Computed values

Q: What does RPBE//rev-vdW-DF2 give for the surface reaction Si3H8_ads → SiH3SiHSiH3_ads + H_ads on CoSi(100), Co/Si termination (remark: it probably has a faster way to split; no saddle was found on the path)?
A: The energy of the proposed path's top relative to the gas-phase reactant is -1.79 eV.

Q: What does transition-state theory on r2SCAN+rVV10 give for the etch step (*Ge)3GeF + HCl(g) → (*Ge)2GeClF + *GeH (HCl breaking the Ge-Ge back bond) on Ge(111) with a monolayer of H (one on each outermost Ge atom) (1.25 nm² slab model) (remark: this method missed its lab check on barriers)?
A: The log10 of the rate of crossing the barrier in s⁻¹ (from the gas at 1 Torr, per free site, 25 °C) is -21.1, the log10 of the rate of crossing the barrier in s⁻¹ (from the gas at 1 Torr, per free site, 250 °C) is -10.8, the log10 of the rate of crossing the barrier in s⁻¹ (from the gas at 1 Torr, per free site, 600 °C) is -5.1, the log10 of the rate constant of crossing the barrier in s⁻¹ (from the adsorbed state, 25 °C) is -16.4, the log10 of the rate constant of crossing the barrier in s⁻¹ (from the adsorbed state, 250 °C) is -4.1 and the log10 of the rate constant of crossing the barrier in s⁻¹ (from the adsorbed state, 600 °C) is 2.4.

Task: estimate the scalar-relativistic PBE0 result for the isolated neutral Ge–Xe diatomic system (zero of energy at infinitely separated atoms, lowest electronic state obtained) (remark: not checked against measurements).
Answer: interaction energy (0.7 Å apart) 836.3 eV, interaction energy (0.8 Å apart) 509.7 eV, interaction energy (0.9 Å apart) 314.9 eV, interaction energy (1 Å apart) 201.2 eV, interaction energy (1.1 Å apart) 133.3 eV and interaction energy (1.2 Å apart) 90.74 eV

Task: estimate the ωB97M-V//ωB97X-D3(BJ) result for the gas-phase dissociation AlMe(nPr)⁺ → AlMe + nPr⁺ (rearranged) (remark: not checked against measurements).
Answer: dissociation energy at 0 K 2.90 eV

Task: estimate the r2SCAN on r2SCAN+rVV10 geometries result for a C atom (bonded to H and 2 C, and to Si of the surface) of intact adsorbed acetylacetone (enol) on clean Si-Co-Si trilayer-terminated CoSi2(111) (coverage = 0.91/nm2).
Answer: Bader charge of C (ground state) -0.35 e, Bader charge of C (with the core hole, counting its charge) -1.33 e and adsorbate's gain of Bader electrons with the core hole (which overstates the charge transfer) 0.66

Task: estimate the harmonic transition-state theory on rev-vdW-DF2 result for MoH(CO)3* → Mo(CO)3* + H* on Mo(110) (remark: this method missed its lab check on barriers).
Answer: log10 of the forward rate constant in s⁻¹ (200 °C) 10.4, log10 of the forward rate constant in s⁻¹ (300 °C) 10.9, log10 of the forward rate constant in s⁻¹ (400 °C) 11.3 and log10 of the backward rate constant in s⁻¹ (300 °C, per site at unit coverages) 6.8

Task: estimate the rev-vdW-DF2 result for Ru(CH3C(O)CHC(CH2)O)(acac) adsorbed on Ru(10-11) (acac: acetylacetonate) (remark: this method missed its lab check).
Answer: formation energy (against Ru(s), CH4(g), H2O(g) and H2(g)) 7.66 eV

Task: estimate the harmonic transition-state theory on RPBE//rev-vdW-DF2 result for SiI2N(CH3)2(ads) → SiIN(CH3)2(ads) + I(ads) on TiSi(210) (Si termination, b < c < a setting).
Answer: log10 of the forward rate constant in s⁻¹ (200 °C) 11.3, log10 of the forward rate constant in s⁻¹ (300 °C) 11.5, log10 of the forward rate constant in s⁻¹ (400 °C) 11.6 and log10 of the backward rate constant in s⁻¹ (300 °C, per site at unit coverages) 12.0

Q: What does r²SCAN give for an O atom (bonded to 1 In, 1 Ga and 1 Zn; 3.59 Å from the defect) at interstitial H (charge +1; as a hydroxyl; nearest metals Ga at 2.3 Å, Zn at 2.5 Å, Zn at 2.7 Å, In at 2.8 Å and In at 3.5 Å) in a-InGaZnO4 (cooling rate 270 K/ps) (remark: such values missed their lab check; a learned potential made the glass; includes a lasting rearrangement of the glass)?
A: The quadrupole coupling C_Q of ¹⁷O is 4.12 MHz and the field-gradient asymmetry η is 0.66.

Q: What does r2SCAN on HSE06 geometries give for Ge on Si's site next to interstitial Si in diamond cubic Si [Fd-3m] (charge -1, spin 1/2, about Cs symmetry, nucleus: Si with 4 Si at 2.36 to 2.37 Å, 2.94 Å from the atom with the most spin, mean of 2 alike) (remark: probably depends on the cell's size; sensitive to the k-mesh; the isotropic part lacks core polarization)?
A: The isotropic ²⁹Si hyperfine coupling a is -91.8 MHz and the axial ²⁹Si hyperfine coupling b (A∥ = a + 2b) is -2.09 MHz.

Q: What does r2SCAN ΔSCF give for a metal with a share of the trapped electrons at an O vacancy holding one H (charge -1; with two electrons trapped on metals) in amorphous 1:3:2 indium-gallium-zinc oxide (remark: not checked against measurements; a learned potential made the glass; some sites may ionize in a larger cell; some sites include a lasting rearrangement of the glass; most sites are probably less stable than at charge +1)?
A: The scatter (1σ) of the core-level In 3d binding-energy shift (over 10 sites where that is In) is 0.28 eV.

Q: What does HSE06 on r2SCAN geometries give for an O atom (bonded to 2 Ga and 1 Zn; 3.56 Å from the defect) at interstitial H (charge -1; as a hydroxyl; nearest metals Zn at 2.4 Å, Ga at 2.6 Å, Ga at 2.7 Å, Zn at 3.0 Å and Ga at 3.0 Å) in amorphous 1:1:2 indium-gallium-zinc oxide (remark: such values missed their lab check; a learned potential made the glass; metals trap two of the electrons, and in HSE06 such forms are almost never as stable as charge +1)?
A: The quadrupole coupling C_Q of ¹⁷O is 5.51 MHz.

Q: What does rev-vdW-DF2//r2SCAN+rVV10 give for the reaction O-H* + AlMe2(OiPr) → O-AlMe2* + iPrOH (AlMe2(OiPr) = isopropoxodimethylaluminium) at a full inhibitor layer of (dimethylamino)trimethylsilane (bound by SiMe3(NMe2) + H* → SiC3H9* + C2H7N; 2.7 per nm²) on amorphous Al2O3 with 7.2×10¹⁴ OH/cm² (slab cell with a surface area of 1.11 nm²) (remark: not checked against measurements; one patch of a glass that a learned potential made; the slab has a lower form; the top may be a constrained point on the way into the layer)?
A: The transition-state energy (relative to the separated reactants) is -0.11 eV and the shift of the transition-state energy by the inhibitor (inhibited less uninhibited surface, each at its best site) is 2.04 eV.

Task: estimate the scalar-relativistic r2SCAN result for a homonuclear pair of neutral oxygen atoms in isolation (lowest electronic state found, classical scattering by the repulsive part of the potential, O striking O at rest, by laboratory energy) (remark: not checked against measurements; the basis may hold a barely bound electron too tightly).
Answer: nuclear stopping cross section (at 200 eV) 121 eV Å², nuclear stopping cross section (at 600 eV) 209 eV Å², nuclear stopping cross section (at 2000 eV) 295 eV Å² and nuclear stopping cross section (at 6000 eV) 302 eV Å²

Q: What does optB88-vdW//rev-vdW-DF2 give for the dissociation step *CH3CO → *CH3 + *CO on the (111) facet of Ni (remark: the same calculation in rev-vdW-DF2 missed its lab check)?
A: The activation barrier from the adsorbed reactant is 1.01 eV.

Task: estimate the r2SCAN-D4//ωB97X-D3(BJ) result for the gas-phase bond fission of SiF2Cl2 yielding SiFCl2 + F (remark: not checked against measurements).
Answer: bond dissociation energy at 0 K 6.58 eV